First-principles data

With HSE06-D3(BJ) on r2SCAN+rVV10 geometries, we obtain for an antiparallel bilayer of H-WTe2 on PtS2 midway between AbC AcA and AbC BaB stacking (site letters run upward, cations lowercase and anions uppercase, layers constrained to equal in-plane lattice constants) (remark: not checked against measurements; sensitive to the layer spacing, which this method didn't relax) an energy relative to AbC AcA stacking of 62.59 meV per unit cell.